Computed values

When a neutral Sn vacancy (site 1 of 2) in TiSn2Pt2Se10 (space group P3m1) (45-atom cell) is calculated with r2SCAN+rVV10, the theoretical E$_{gap}$ (HOMO-LUMO) is 0.000 eV.
We ran HSE06 hybrid DFT on a neutral C interstitial in Pd5AuIn6 (space group P2/m) (24-atom cell) and found that its DOS near E$_F$ (about ±0.4 eV) is 0.218 states/eV per atom.
When a neutral gold vacancy (V$_\text{Au}$) (next to 1 Au, 4 In and 3 Sn) in Au$_4$In$_3$Sn$_2$Sb (space group P3m1) (30-atom cell) is calculated with DFT (PBEsol), the DOS near E$_F$ (about ±0.4 eV) is 0.403 states/eV per atom.
We ran HSE06 hybrid DFT on Tl2MnGeCl6 (space group R-3) (remark: not the ground state) and found that its hole conductivity effective mass (directional harmonic mean) is 0.490 m_0 and its largest on-site spin moment is 4.544 Bohr magnetons.
We ran SOGGA on Pt substituting for Pd in PdNi4AlP (space group P4/mmm) (1 in 4) and found that its DOS near E$_F$ (about ±0.4 eV) is 0.302 states/eV per atom.
We ran DFT (PBEsol) on a (100)-oriented CrPtNi$_3$ surface (space group C2/m) (19.0 Å film) and found that its DOS near E$_F$ (about ±0.2 eV) is 1.514 states/eV per atom.
When a (100)-oriented SrZn$_2$AlSi surface (space group I4mm) (4.2 Å film) is calculated with SG4 (remark: doubtful: it includes the strain energy of another functional's geometry), the γ$_{surf}$ is 1.04 J/m2.
When a (110)-oriented HfPd$_4$Zn$_5$ surface (space group P4/mmm) (4.4 Å film) is calculated with HISS, the theoretical energy band gap is 0.00 eV.
When a neutral tantalum vacancy (V$_\text{Ta}$) in TaNbW$_2$ (space group Fm-3m) (32-atom cell) is calculated with HSE06 hybrid DFT, the DOS near E$_F$ (about ±0.4 eV) is 0.621 states/eV per atom.
We ran optB88-vdW on a nanosheet of Hf$_2$S$_3$Se (space group Pm) (3 layers) and found that its theoretical lowest direct bandgap is 0.980 eV.
We ran HSE06 hybrid DFT on a (10-10)-oriented RhPt$_3$ surface (space group R-3m) (7.9 Å film) and found that its DOS near E$_F$ (about ±0.2 eV) is 1.039 states/eV per atom.
When silver on the magnesium site (Ag$_\text{Mg}$) (site 1 of 3) in Mg$_3$SeTe$_2$ (space group Cc) (1 in 18) is calculated with r2SCAN+D3(BJ)-ATM, the total spin magnetic moment of the cell is 1 Bohr magnetons and the largest on-site spin moment is 0.231 Bohr magnetons.
When indium on the cadmium site (In$_\text{Cd}$) in Pb$_2$CdSn$_3$S$_6$ (space group P-1) (1 in 4) is calculated with DFT (PBEsol) (remark: doubtful), the substitution energy E$_{sub}$ is 0.17 eV.
When In substituting for Zn (next to 4 Ag, 2 Al and 6 Zn) in Ag2Zn5Al (space group I4/mmm) (1 in 20) is calculated with PET-MAD-S 1.6 (machine-learned potential), the substitution energy E$_{sub}$ is 0.44 eV.
When a (100)-oriented UCuPO surface (space group P4/nmm) (3.7 Å film) is calculated with LDA+U, the net spin moment is 0.50 μB per atom.
When arsenic on the silicon site (As$_\text{Si}$) (site 2 of 2) in LaThPt$_4$Si$_4$ (space group C2/m) (1 in 12) is calculated with MS-PBEl (remark: doubtful: it includes the strain energy of another functional's geometry), the substitution energy E$_{sub}$ is -0.13 eV.
We ran r2SCAN meta-GGA on a (001)-oriented LiPoO$_2$Br surface (space group P2$_1$/m) (21.5 Å film) and found that its γ$_{surf}$ is 0.83 J/m2.
We ran EAM (force field) on a (001)-oriented Fe$_2$Co surface (space group Fmmm) (5.9 Å film) and found that its γ$_{surf}$ is 1.53 J/m2.
When a (100)-oriented GaAlBAs$_3$ surface (space group Imm2) (9.4 Å film) is calculated with r2SCAN+D3(BJ), the γ$_{surf}$ is 0.93 J/m2.
When a (110)-oriented Sr$_2$GeN$_2$ surface (space group Cmce) (7.3 Å film) is calculated with r2SCAN meta-GGA, the ionization energy is 2.66 eV.
We ran HSE06 hybrid DFT on a neutral Te interstitial in Cd6Se5Te (space group Pmm2) (24-atom cell) and found that its theoretical largest spacing between adjacent energy levels near the Fermi level is 0.975 eV and its theoretical E$_{gap}$ (HOMO-LUMO) is 0.975 eV.
When a (100)-oriented BaNiGa$_3$ surface (space group I4mm) (4.4 Å film) is calculated with DFT (PBEsol), the γ$_{surf}$ is 0.89 J/m2.
We ran r2SCAN meta-GGA on a neutral O interstitial in K2RuF6 (space group P-3m1) (27-atom cell) (remark: doubtful: the cells may be in different spin or electronic states, so their differences needn't come from the stated change) and found that its DOS near E$_F$ (about ±0.4 eV) is 0.231 states/eV per atom.
When titanium on the scandium site (Ti$_\text{Sc}$) (14-fold site) in Mg$_4$Sc$_3$Ag (space group P4/mmm) (1 in 12) is calculated with MS-B86bl, the spin polarisation of the electronic states near the Fermi level is 6.27 %, the total spin magnetic moment of the cell is 1.105 Bohr magnetons and the largest on-site spin moment is 1.364 Bohr magnetons.